Simulation summary

With r²SCAN+rVV10, we obtain for a surface O atom (bonded to Ir, and to C of the adsorbate; 0.8 Å above the adsorbate-free surface's top heavy atom) beside intact adsorbed hexafluoroacetylacetone (enol) on O-covered Ir(111) (0.25 ML, fcc sites, 2×2) (adsorbed at a surface density of 0.98 × 10¹⁴ per cm²) (remark: a bond of the surface opens) an internuclear distance of the oxygen-iridium bond of 2.05 angstrom and a surface–adsorbate O–C bond length of 1.33 angstrom.